DFT results

amorphous In-Zn oxide (In:Zn = 1:2), O atom (bonded to 1 In and 3 Zn; 3.93 Å from the defect) at interstitial H (charge -1; as a hydroxyl; nearest metals Zn at 2.3 Å, In at 2.4 Å, Zn at 2.5 Å, Zn at 2.6 Å and In at 3.1 Å) by r²SCAN (remark: not checked against measurements; a learned potential made the glass; it may ionize in a larger cell; metals trap two of the electrons, and in HSE06 such forms are almost never as stable as charge +1; includes a lasting rearrangement of the glass; without the cell's charged background, about 0.2 eV higher per unit of positive charge; with the core hole its sign may differ) -> initial-state O 1s binding-energy shift (relative to its element's mean in the defect-free film) 0.16 eV, initial-state O 1s binding-energy shift (relative to the same atom without the defect) 0.21 eV
amorphous phase of In-Ga-Zn-O with 3:2:1 cation stoichiometry, O atom (bonded to 2 Ga and 1 Zn; 2.89 Å from the defect) at interstitial H (charge -1; as a hydroxyl; nearest metals Ga at 2.5 Å, In at 2.7 Å, In at 2.9 Å, In at 2.9 Å and In at 3.0 Å) by r²SCAN (remark: not checked against measurements; a learned potential made the glass; it may ionize in a larger cell; metals trap two of the electrons, and in HSE06 such forms are almost never as stable as charge +1; includes a lasting rearrangement of the glass; without the cell's charged background, about 0.2 eV higher per unit of positive charge; with the core hole its sign may differ) -> initial-state O 1s binding-energy shift (relative to its element's mean in the defect-free film) 0.09 eV, initial-state O 1s binding-energy shift (relative to the same atom without the defect) 0.03 eV
a-In-Ga-O (cation ratio In:Ga = 1:2), O atom (bonded to 1 In and 2 Ga; 2.55 Å from the defect) at interstitial H (charge +1; as a hydroxyl; nearest metals Ga at 2.2 Å, Ga at 2.4 Å, Ga at 2.7 Å, Ga at 2.7 Å and Ga at 2.8 Å) by r²SCAN (remark: not checked against measurements; a learned potential made the glass; includes a lasting rearrangement of the glass; without the cell's charged background, about 0.2 eV higher per unit of positive charge; with the core hole its sign may differ) -> initial-state O 1s binding-energy shift (relative to its element's mean in the defect-free film) 0.09 eV, initial-state O 1s binding-energy shift (relative to the same atom without the defect) 0.07 eV
amorphous InGaZnO4 (a-InGaZnO4), O atom (bonded to 1 Ga and 2 Zn; to 1 In, 1 Ga and 2 Zn without the defect; 3.21 Å from the defect) at an O vacancy with one H 3.5 Å away (charge -1; as H on metal; the missing O was bonded to 3 In and 1 Zn; the metals nearest to the vacant site are Zn at 1.5 Å, Zn at 1.7 Å, Zn at 1.8 Å, Zn at 2.4 Å and Zn at 3.2 Å) by r²SCAN (remark: not checked against measurements; a learned potential made the glass; metals trap two of the electrons, and in HSE06 such forms are almost never as stable as charge +1; includes a lasting rearrangement of the glass; without the cell's charged background, about 0.2 eV higher per unit of positive charge; with the core hole its sign may differ) -> initial-state O 1s binding-energy shift (relative to its element's mean in the defect-free film) 0.06 eV, initial-state O 1s binding-energy shift (relative to the same atom without the defect) -0.40 eV